First-principles data

dihafnium nitride in P-3m1
functional: r2SCAN
crystallographic density D<sub>x</sub>: 13.25 g cm⁻³
crystal binding energy relative to isolated atoms: 7.20 eV atom⁻¹
D(E<sub>F</sub>): 0.71 per eV per atom

CaMgNi<sub>4</sub> in F-43m
functional: r2SCAN
crystallographic density D<sub>x</sub>: 5.93 g cm⁻³
energy above the convex hull of competing phases: 5 meV/atom
crystal binding energy relative to isolated atoms: 3.87 eV atom⁻¹
D(E<sub>F</sub>): 0.71 per eV per atom